In₂SiO₄F₂ (Pnma, No. 62) by r²SCAN => compression modulus 145 GPa